DFT results

uncovered (111) face of copper, surface Cu atom (bonded to 9 Cu, and to Ge of the adsorbate; level with the adsorbate-free surface's top heavy atom; one of 2 alike) beside reacted GeH4 (split into GeH3 (on Cu) and H (on Cu)), coverage 1.14 per nm²; r2SCAN on r2SCAN+rVV10 geometries (remark: other products may be lower); Q_Bader of Cu (ground state): 0.01 e; final-state Bader charge of Cu, including the core-hole charge: 0.51 e; highest minus lowest initial-state Cu 2p3/2 core-level shift (CLS) among like atoms: 0.21 eV